Simulation summary

When Tl2Mn3Se4 (Ibam) is calculated with r²SCAN, the density is 6.21 g/cm³, the energy above competing phases is -23 meV/atom and the cohesive energy is 3.46 eV/atom.
When MnHfO3 (R-3) is calculated with r2SCAN+U, the density is 7.65 g/cm³ and the energy above competing phases is 31 meV/atom.
When V3Cr7O16 (P1, No. 1) is calculated with r2SCAN+U, the density is 4.97 g/cm³ and the energy above competing phases is 38 meV/atom.
We ran r²SCAN on PtAuIn3Al (P4/nmm) and found that its density is 9.87 g/cm³, its energy above competing phases is 31 meV/atom, its cohesive energy is 3.85 eV/atom and its states at Fermi level is 0.34 per eV per atom.